Simulation summary

We ran r²SCAN on Ni<sub>2</sub>RhSc<sub>3</sub>Sn<sub>3</sub> [P-62m] and found that its occupation n_3d per Sc atom is 1.9, its occupied Sc 3d band centre relative to E<sub>F</sub> is -2.05 eV, its occupation n_3d per Ni atom is 8.9, its occupied Ni 3d band centre relative to E<sub>F</sub> is -1.86 eV, its occupation n_4d per Rh atom is 8.5 and its occupied Rh 4d band centre relative to E<sub>F</sub> is -2.82 eV.

When La<sub>3</sub>Rh<sub>8</sub>Sn [R3m] is calculated with r²SCAN, the occupation n_5d per La atom is 2.3, the occupied La 5d band centre relative to E<sub>F</sub> is -2.52 eV, the occupation n_4f per La atom is 0.2, the occupied La 4f band centre relative to E<sub>F</sub> is -1.66 eV, the occupation n_4d per Rh atom is 8.2 and the occupied Rh 4d band centre relative to E<sub>F</sub> is -2.21 eV.

We ran r²SCAN on Al<sub>2</sub>MgPd [Pnma] and found that its occupation n_4d per Pd atom is 9.4, its occupied Pd 4d band centre relative to E<sub>F</sub> is -4.39 eV, its occupation n_3p per Al atom is 2.5 and its occupied Al 3p band centre relative to E<sub>F</sub> is -3.45 eV.

We ran r²SCAN+rVV10 on C<sub>24</sub>H<sub>16</sub>CuF<sub>6</sub>O<sub>4</sub> [P-1] and found that its occupation n_3d per Cu atom is 9.2, its barycentre of the filled part of the Cu 3d band referenced to the valence band edge E<sub>v</sub> is -2.36 eV, its occupation n_1s per H atom is 0.7, its barycentre of the filled part of the H 1s band referenced to the valence band edge E<sub>v</sub> is -5.66 eV, its occupation n_2p per C atom is 2.6 and its barycentre of the filled part of the C 2p band referenced to the valence band edge E<sub>v</sub> is -5.32 eV.